Computed values

Ca5Ga6O14 [Cmc21] by r2SCAN -> formation energy -2.59 eV per atom
TaSe4 [P4/mcc] by r²SCAN+rVV10 -> formation energy -0.57 eV per atom
Sr3Sc4O9 [R3] by PBEsol -> formation energy -3.33 eV per atom
Pb2MgUO6 [P2_1/c] by r2SCAN -> formation energy -2.42 eV per atom
MnGe23O48 [C2] by r²SCANh -> formation energy -1.76 eV per atom
HgZn2Te2S [Cmc2_1] by r²SCAN+rVV10 -> formation energy -0.48 eV per atom
Ti2Mn4Al3 [I4/mmm] by r2SCAN -> formation energy -0.26 eV per atom
NiCu2Zn [P4/mmm] by OFR2 -> formation energy -0.13 eV per atom